According to r²SCAN, Sc6Sn2O in P-3m1 has a calculated density of 4.84 g/cc, a formation energy ΔE_cp relative to the most competing phases of 6 meV per atom, a cohesive energy per atom of 4.89 eV atom⁻¹ and an electronic density of states at the Fermi level N(E_F) of 0.56 per eV per atom.
According to r2SCAN+rVV10, Pm-3m BaZrO3(100) on P63/mmc YSF(10-10) has a work of separation W_sep of 0.676 J m⁻², a shortest distance across the interface of 2.11 Å and an interface dipole (ID) of -0.862 eV.
At the r2SCAN+rVV10 with HSE06 band edges level, the YOF(0001)/SiO2(101) (P41212) heterointerface shows a valence band discontinuity ΔE_v (positive if higher in YOF) of 1.08 eV and a conduction band discontinuity ΔE_c (positive if higher in YOF) of 0.186 eV.
According to r2SCAN+rVV10, calcite CaCO3 in R-3c has a work of adhesion to Ag(111) (r2SCAN+rVV10) of 0.52 J m⁻², an interface energy with Ag(111) (r2SCAN+rVV10) of 1.29 J m⁻² and a wetting ratio W_ad/2γ with Ag(111) (r²SCAN+rVV10) of 0.22.
According to r2SCAN+rVV10, TiO2-ended BaTiO3(001) (cubic perovskite structure) with a Na(110) overlayer (remark: this method failed a lab check: a work of adhesion's change between two substrates) has a work of separation W_sep of 1.54 J m⁻², a W_ad (capped at 2γ_metal) of 0.526 J m⁻² and a θ_c of 0 degrees.
According to r2SCAN+rVV10 with HSE06 band edges, NdNbO4(110) with a LaZn(100) overlayer (remark: this method failed a lab check: a barrier's change between two metals on one substrate; 4f levels left out) has a barrier height Φ_Bn of 0.573 eV and a barrier height Φ_Bp of 4.61 eV.
According to r2SCAN+rVV10 with HSE06 band edges, the Ca(OH)2/MoSi2N4 vdW heterojunction (remark: this method failed a lab check: barrier for holes) has a valence band discontinuity ΔE_v (positive if higher in MoSi2N4) of 0.110 eV.
At the r2SCAN+rVV10 level, a Mg(10-10)/V2GaC(0001) stack shows a work of separation W_sep of 2.60 J m⁻², a shortest distance across the interface of 2.65 Å and a Φ(Mg) − Φ(V2GaC) of -1.13 eV.
At the r2SCAN+rVV10 with HSE06 band edges level, monolayer Bi2Se3 on WSi2(110) (remark: the sheet didn't stay whole; this method failed a lab check: a barrier's change between two contacts, against spectra) shows a barrier height Φ_Bp of 1.60 eV.
At the r2SCAN+rVV10 with HSE06 band edges level, Fm-3m Ag(100) on P-3m1 Pr2O2S(0001) (remark: this method failed a lab check: a barrier's change between two metals on one substrate; 4f levels left out) shows a barrier height Φ_Bn of 1.62 eV and a barrier height Φ_Bp of 2.26 eV.
According to r2SCAN+rVV10, an YGa2(10-11)/SrMg(100) stack, fit 3 has a work of separation W_sep of 1.62 J m⁻², a shortest distance across the interface of 2.59 Å and a Φ(YGa2) − Φ(SrMg) of 0.745 eV.
According to r2SCAN+rVV10, a SrTiO3(110)/La3TaO7(001) stack has a work of separation W_sep of 1.21 J m⁻², a shortest distance across the interface of 2.09 Å and an interface dipole (ID) of -0.216 eV.